Calculated properties

LAK predicts that C2H6O2S in Cmcm has an orientationally averaged effective hole mass (harmonic average) of 2.066 mₑ.
vdW-DF predicts that 2H-strontium nickelate (P = 9 GPa) has a volume of 12 Å³/atom.
MS-B86bl predicts that Sc4SbTe3 in P2/c has a density of states within about 0.4 eV of the Fermi energy of 0.608 states/eV per atom.
r2SCAN+D3(BJ) gives Rb2CuAuC4 in P4/mmm a volume of 25 Å³/atom.